- NiAs-type CuSn: HSE06 lowest optical phonon frequency at Γ (imaginary shown as negative) 100.6 cm⁻¹
- trigonal Zn4Hg3CdSe8 in P3m1: r²SCAN formation energy per atom -0.58 eV atom⁻¹
- ZrTa3Al2C2 in P3m1: optB88-vdW DOS near E_F (about ±0.2 eV) 0.356 states/eV per atom
- trigonal Ga2Cu2YLa in P-3m1: PBEsol lowest optical phonon frequency at Γ (imaginary shown as negative) 68.43 cm⁻¹
- tetragonal La3Ba in P4/mmm: BEEF-vdW (remark: without LO-TO splitting) highest phonon wavenumber at q = 0 (without LO–TO splitting) 105 cm⁻¹
- CdHg2ZnTe4 in P3m1: PET-OMat-S+D3(BJ) (machine-learned potential) bulk modulus B 41 GPa
- thortveitite-type indium pyrosilicate, -1% uniaxial strain along [001]: SOGGA ΔE vs. the undeformed cell 0.595 meV/atom, uniaxial stress σ (positive in tension) -1.406 GPa
- trigonal Co2Al3 in P-3m1: optB88-vdW C33 288.5 GPa, C44 73.86 GPa, Poisson's ratio from the Hill-averaged bulk and shear moduli 0.266, longitudinal wave speed c_L in a polycrystal 7.081 km s⁻¹, aggregate shear-wave velocity V_S 3.996 km s⁻¹, Debye temperature from elastic wave velocities 554.5 K
- tetragonal Sr2GeO4 (strontium orthogermanate) in I4/mmm, +0.5% biaxial strain in the (001) plane: PET-MAD-S 1.6 (machine-learned potential) atomic volume 13.1 Å3/atom
- orthorhombic BiLi4Cs2Sb in Pmm2: PBEsol+D3(BJ)+SOC lowest optical phonon frequency at Γ (imaginary shown as negative) 35.83 cm⁻¹
- rhombohedral AlGa2InO6 in R-3, at 10 GPa: PBEsol (remark: without LO-TO splitting) highest phonon wavenumber at q = 0 (without LO–TO splitting) 726 cm⁻¹
- tetragonal GaNbHf2 in P4/mmm: r²SCAN DOS near E_F (about ±0.2 eV) 0.932 states/eV per atom, mean carrier speed at the Fermi energy 3.876 10⁵ m/s, direction-averaged Drude plasma frequency 4.802 eV, ħω_p,ab 5.413 eV, direction-averaged ρλ 9.410 10⁻¹⁶ Ω m², ρλ perpendicular to the c-axis 7.559 10⁻¹⁶ Ω m²
- orthorhombic CuPtRuTa in Pmmm: PBEsol ρ(300 K) 10.3 uOhm cm
- tetragonal Cs2GeF2Cl4 in I4/mmm, +3% biaxial strain in the (001) plane: DD-PBE0 calculated electronic band gap 7.03 eV
- tetragonal Al2Ga2PbBaSe8 in P422: r²SCAN atomic volume 27.9 Å3/atom
- tetragonal Ni2WTi3 in P4/mmm, on the lattice of Ti3WIr2: r²SCAN calculated electronic band gap 0.00 eV
- tetragonal V2YGe2 in I4/mmm: HSE06 atomic volume 17.1 Å3/atom
- monoclinic SnThLi2Se4 in P2/m, -3% biaxial strain in the (001) plane: r²SCAN atomic volume 24.0 Å3/atom
- rhombohedral NaIF6 in R-3: PET-MAD-S 1.6+D3(BJ) (machine-learned potential) lowest optical phonon frequency at Γ (imaginary shown as negative) 55.02 cm⁻¹
- Ba3PtAu2Sb3 in R32: PBEsol bulk modulus B 56 GPa
- tetragonal Mn2LuSi2 in I4/mmm: HSE06 net magnetic moment μ 1.55 μB/atom
- tetragonal Al3In2PAs4 in I-4m2, at 6 GPa: CAM-B3LYP calculated electronic band gap 4.56 eV
- Na2LiRhCl6 in R3, +1.6% uniaxial strain along [0001], other dimensions held: vdW-DF calculated electronic band gap 1.75 eV
- hexagonal SnCuY in P6_3mc: PET-OMAD-S (machine-learned potential) formation energy per atom -0.67 eV atom⁻¹
- SrSnO3 in Cmcm, -1.6% uniaxial strain along [100]: PBEsol ε(0) 12.6 [observed: unstrained SrSnO3 (Pnma): static permittivity = 12 (ceramic)]
- hexagonal MnSe2 (manganese diselenide) in P6_3/mmc, on the lattice of VSe2: LDA DOS near E_F (about ±0.2 eV) 0.773 states/eV per atom, spin polarisation in the vicinity of the Fermi level 61.32 %, maximum local spin moment 1.322 μ_B [observed: unstrained MnSe2 (cubic, Pa-3): ordered moment = 5 μB (for Mn, 4.2 K)]
- monoclinic BiYNa2Te3Se in Pm, +2% biaxial strain in the (010) plane: PBEsol ε(0) 23.3
- tetragonal AlCuSrSi2 in I-4m2: MACE-MPA-0 (machine-learned potential) lowest optical phonon frequency at Γ (imaginary shown as negative) 54.40 cm⁻¹
- orthorhombic ThTeF2 in Pmmn: HSE06 atomic volume 19.4 Å3/atom
- Ba2BiSbO6 in R-3: HSE06+BSE n(589 nm) with excitonic effects 2.451
- tetragonal Ga2AgLu3 in P4/mmm: HSE06 formation energy per atom -0.50 eV atom⁻¹
- monoclinic MoAs2 (molybdenum diarsenide) in C2/m, at 5 GPa: optPBE-vdW calculated electronic band gap 0.00 eV [observed: MoAs2 (C2/m) at ambient pressure: band gap = 0 eV (a metal, no gap)]